CaTiB2O6 (space group C2/c)
functional: r2SCAN
D_calc: 3.75 g/cm³
decomposition energy ΔEd (compound minus competing phases): 57 meV per atom
atomization energy per atom: 6.61 eV/atom

LiSrPt (space group P63/mmc)
functional: PBE
D_calc: 6.89 g/cm³
atomization energy per atom: 3.51 eV/atom
DOS at EF: 0.53 per eV per atom

Pb2OF2 (space group P4_2/nmc)
functional: r2SCAN
D_calc: 8.08 g/cm³
decomposition energy ΔEd (compound minus competing phases): -12 meV per atom
atomization energy per atom: 4.09 eV/atom
measured: density = 8.16 g/cm³ (single crystal, measured density)

LiOs (space group P-6m2)
functional: PBE
D_calc: 11.85 g/cm³
decomposition energy ΔEd (compound minus competing phases): 173 meV per atom
atomization energy per atom: 4.84 eV/atom
DOS at EF: 0.59 per eV per atom

potassium thallium uranium oxide (KTl3UO5) (space group P2/m)
functional: PBEsol
D_calc: 8.33 g/cm³

rubidium sodium barium hydride (RbNa2BaH5) (space group Amm2)
functional: r2SCAN
D_calc: 2.81 g/cm³
atomization energy per atom: 2.21 eV/atom

NbCo2Ni (space group Ama2)
functional: r2SCAN
D_calc: 9.28 g/cm³
decomposition energy ΔEd (compound minus competing phases): 6 meV per atom
atomization energy per atom: 5.26 eV/atom
DOS at EF: 0.49 per eV per atom

NdB3O6 (space group C2/c)
functional: r2SCAN
D_calc: 4.46 g/cm³
decomposition energy ΔEd (compound minus competing phases): 11 meV per atom

Y3NiGa intermetallic (space group C2/m)
functional: r2SCAN
D_calc: 5.40 g/cm³
decomposition energy ΔEd (compound minus competing phases): 42 meV per atom
atomization energy per atom: 4.41 eV/atom
DOS at EF: 0.68 per eV per atom

TlBi intermetallic (space group Pm-3m)
functional: HSE06
D_calc: 11.35 g/cm³

cesium platinum phosphide (CsPt2P2) (space group I4/mmm)
functional: PBE
D_calc: 7.70 g/cm³
decomposition energy ΔEd (compound minus competing phases): 21 meV per atom
atomization energy per atom: 4.26 eV/atom
DOS at EF: 0.43 per eV per atom

AcPaO4 (space group R-3m)
functional: r2SCAN
D_calc: 9.69 g/cm³
decomposition energy ΔEd (compound minus competing phases): -113 meV per atom
atomization energy per atom: 7.49 eV/atom

Mg2PoTe (space group P3m1)
functional: r2SCAN
D_calc: 4.53 g/cm³
decomposition energy ΔEd (compound minus competing phases): 3 meV per atom
atomization energy per atom: 2.88 eV/atom

GaOCl (space group Pca2_1)
functional: r2SCAN
D_calc: 3.27 g/cm³
decomposition energy ΔEd (compound minus competing phases): -14 meV per atom
atomization energy per atom: 4.08 eV/atom

uranium tungsten silicide (U2W3Si4) (space group P2_1/c)
functional: r2SCAN
D_calc: 12.55 g/cm³
decomposition energy ΔEd (compound minus competing phases): -43 meV per atom
atomization energy per atom: 6.29 eV/atom
DOS at EF: 0.67 per eV per atom

NaAs4O6Cl (space group P6/mmm)
functional: vdW-DF3-opt2
D_calc: 3.64 g/cm³
decomposition energy ΔEd (compound minus competing phases): 51 meV per atom

cesium lithium lutetium chloride (Cs2LiLuCl6) (space group Fm-3m)
functional: r2SCAN
D_calc: 3.88 g/cm³
decomposition energy ΔEd (compound minus competing phases): -18 meV per atom
atomization energy per atom: 3.95 eV/atom

lanthanum osmium boride (LaOs2B2) (space group Fddd)
functional: r2SCAN
D_calc: 11.69 g/cm³
decomposition energy ΔEd (compound minus competing phases): -69 meV per atom
atomization energy per atom: 6.99 eV/atom
DOS at EF: 0.31 per eV per atom

SrAuBi intermetallic (space group P6_3mc)
functional: r2SCAN+rVV10
D_calc: 9.37 g/cm³
decomposition energy ΔEd (compound minus competing phases): -67 meV per atom
atomization energy per atom: 3.60 eV/atom
DOS at EF: 0.03 per eV per atom

cesium cadmium sulfide (Cs2CdS2) (space group Ibam)
functional: r2SCAN+rVV10
D_calc: 4.29 g/cm³
decomposition energy ΔEd (compound minus competing phases): -37 meV per atom
atomization energy per atom: 3.03 eV/atom

lithium lutetium iodide (Li3LuI6) (space group C2)
functional: r2SCAN+rVV10
D_calc: 4.63 g/cm³
decomposition energy ΔEd (compound minus competing phases): 24 meV per atom
atomization energy per atom: 3.21 eV/atom

NiIr2Zn intermetallic (space group P4/mmm)
functional: r2SCAN
D_calc: 16.38 g/cm³
atomization energy per atom: 5.13 eV/atom
DOS at EF: 0.659 per eV per atom

ZrO(TeO3) (space group P2_1/c)
functional: r2SCAN+D4
D_calc: 6.07 g/cm³

NaHf3Pd4Pt (space group P4/nmm)
functional: r2SCAN+rVV10
D_calc: 11.90 g/cm³
decomposition energy ΔEd (compound minus competing phases): 83 meV per atom
atomization energy per atom: 5.75 eV/atom
DOS at EF: 0.38 per eV per atom

Hf4NS (space group P63/mmc)
functional: r2SCAN
D_calc: 12.15 g/cm³
decomposition energy ΔEd (compound minus competing phases): 27 meV per atom
atomization energy per atom: 6.77 eV/atom
DOS at EF: 0.37 per eV per atom

thorium iridium silicide (ThIrSi3) (space group I4mm)
functional: r2SCAN
D_calc: 9.54 g/cm³
decomposition energy ΔEd (compound minus competing phases): -16 meV per atom
atomization energy per atom: 6.27 eV/atom
DOS at EF: 0.35 per eV per atom

ScZrCN (space group P4/nmm)
functional: r2SCAN
D_calc: 5.47 g/cm³
decomposition energy ΔEd (compound minus competing phases): 45 meV per atom
atomization energy per atom: 7.08 eV/atom
DOS at EF: 0.07 per eV per atom

LaIr2B2 (space group Fddd)
functional: PBE
D_calc: 11.70 g/cm³
decomposition energy ΔEd (compound minus competing phases): -50 meV per atom
atomization energy per atom: 7.03 eV/atom
DOS at EF: 0.44 per eV per atom

K2VO2(PO4) (space group P21212)
functional: r2SCAN
D_calc: 2.72 g/cm³
decomposition energy ΔEd (compound minus competing phases): 18 meV per atom
atomization energy per atom: 5.18 eV/atom

lanthanum aluminum germanide (LaAlGe) (space group I4_1md)
functional: PBE
D_calc: 5.58 g/cm³
decomposition energy ΔEd (compound minus competing phases): -63 meV per atom
atomization energy per atom: 4.51 eV/atom
DOS at EF: 0.16 per eV per atom

PbIBr (space group Pnma)
functional: r2SCAN+rVV10
D_calc: 6.81 g/cm³
decomposition energy ΔEd (compound minus competing phases): -2 meV per atom
atomization energy per atom: 2.91 eV/atom

GdOCl (space group P-6m2)
functional: r2SCAN
D_calc: 6.17 g/cm³
decomposition energy ΔEd (compound minus competing phases): 223 meV per atom
atomization energy per atom: 5.88 eV/atom